First-principles data

[LAK on r2SCAN geometries] amorphous form of InGaZnO4, O atom (bonded to 3 In and 1 Zn; to 2 In and 2 Zn without the defect; 2.92 Å from the defect) at an O vacancy holding one H (charge -1; as H on metal; the missing O was bonded to 2 In, 1 Ga and 1 Zn; nearest metals In at 1.6 Å, In at 2.0 Å, Zn at 2.2 Å, Ga at 3.3 Å and Ga at 3.4 Å) (remark: such values missed their lab check; a learned potential made the glass; metals trap two of the electrons, and in HSE06 such forms are almost never as stable as charge +1): quadrupole coupling C_Q of ¹⁷O = -2.24 MHz